compound; symmetry; method; result
AlN6W5; P3m1, #156; DFT (r2SCAN); density of states within about 0.4 eV of the Fermi level 0.539 states/eV per atom
GeNTi2; R-3m, #166; DFT-PBEsol; "lowest optical phonon at the zone centre (negative if imaginary) 123.3 cm⁻¹; resistivity from phonons at 300 K (in the basal plane) 19.36 μΩ cm; resistivity from phonons at 300 K (along c) 34.70 μΩ cm; electron-phonon coupling constant λ 0.515; electrons' mean free path at 300 K 4.697 nm"
Pb2SnTe4Zn; R-3m, #166; MACE-MPA-0 (machine-learned potential); volume 31.6 Å³/atom
In2LiNaSe4; I-4, #82; DFT-PBEsol; "elastic constant C13 28.10 GPa; elastic constant C33 34.24 GPa; elastic constant C44 15.38 GPa; Poisson's ratio (Hill average) 0.364; longitudinal speed of sound in a polycrystal 3.190 km/s; transverse speed of sound in a polycrystal 1.476 km/s"